silver boride (Ag3B) (space group P6322) (lattice fixed to that of Pd3B) was studied in HSE, where its theoretical band gap equals 0.00 eV.
Within HSE, strontium tantalum vanadium oxide (Sr3TaVO8) (space group R3m) (lattice fixed to that of Sr3VAsO8) is found to have a theoretical band gap of 5.55 eV.